First-principles data

- olivine-type Er2ZnS4: HSE06 hybrid DFT (remark: 4f levels left out) theoretical band gap 3.35 eV
- Ge4S9 [Pca21]: HSE06 hybrid DFT theoretical band gap 3.18 eV
- Sc4SbS3 [P63/mmc]: HSE06 hybrid DFT theoretical band gap 0.00 eV
- Ba2ZnSi2O7 [C2/c]: HSE06 hybrid DFT theoretical band gap 5.92 eV